## Mg-Ni-Rh compound Mg4NiRh5 (P4/mmm, No. 123)
r2SCAN meta-GGA results
formation energy: -0.35 eV/atom

## ytterbium iridium silicide (YbIrSi) (Pnma, No. 62)
r2SCAN meta-GGA results
permittivity at 633 nm (ε1): 1.8
permittivity at 633 nm (ε2): 15

## CsEuBrCl2 (P4/mbm)
r²SCAN+rVV10 results
nearest neighbours (Eu–Cl): 2.82 Å
nearest neighbours (Eu–Br): 2.99 Å
nearest neighbours (Cs–Cl): 3.57 Å

## Y-Ni-Ir-Al compound Y2NiIrAl4 (Amm2, No. 38)
r2SCAN meta-GGA results
interband ε2 (3 eV): 12
interband ε2 (5 eV): 8.3

## La2RhZn (P21/m)
r2SCAN meta-GGA results
absorption of a small sphere in water (400 to 700 nm): 17 μm²/μm³
absorption of a small sphere in water (700 to 1350 nm): 5.8 μm²/μm³

## cesium titanium chloride (CsTi2Cl7) (P21/m, No. 11)
r²SCAN+U+rVV10 results
Neel temperature: 3.2 K
mean field temperature: 56 K
Curie Weiss temperature: -45 K
magnon bandwidth: 18 meV
fastest magnon speed: 7.2 km/s
slowest magnon speed: 0.76 km/s

## Li2PaWO6 (P-1)
r2SCAN meta-GGA results
electrons per atom (filled shells, O 2p): 4.8
band centre from the Fermi level (filled shells, O 2p): -5.37 eV

## rubidium manganese tin bromide (RbMnSn2Br8) (P-1, No. 2)
r²SCAN+U+rVV10 results
mean Bader basin volume (Rb): 29.5 Å³
mean Bader basin volume (Mn): 11.7 Å³
mean Bader basin volume (Sn): 26.1 Å³
mean Bader basin volume (Br): 36.8 Å³

## osmium oxide (OsO4) (C2/c, No. 15)
r²SCAN+rVV10 results
energy above hull: 0.0 meV/atom
cohesive energy: 5.02 eV/atom
density: 5.71 g/cm³
formation energy with spin-orbit coupling: -1.019 eV/atom
expt.: density 4900 kg/m³ (298 K), formation enthalpy -394.1 kJ/mol, or -0.8169 eV/atom (yellow, 298 K)

## C8H23Cl2N3V (Cc, No. 9)
r²SCAN+rVV10 results
field gradient Vzz (V): 5.52 ×10²¹ V/m²
field gradient's asymmetry (V): 0.84
quadrupole coupling size (V): 6.94 MHz
highest NQR line (V): 1.37 MHz

## C10H9ClN4S (P-1, No. 2)
r²SCAN+rVV10 results
nearest neighbours (H–N): 1.03 Å
nearest neighbours (C–H): 1.08 Å
nearest neighbours (C–N): 1.28 Å
nearest neighbours (N–N): 1.37 Å
nearest neighbours (C–C): 1.38 Å
nearest neighbours (C–S): 1.68 Å

## C31H41ClCuN5O (P1)
r²SCAN+rVV10 shifted to the HSE06 gap results
refractive index at 589 nm (perpendicular to the ab plane): 1.68
refractive index at 589 nm (at 33° from a): 1.73
refractive index at 589 nm (at 36° from b): 1.83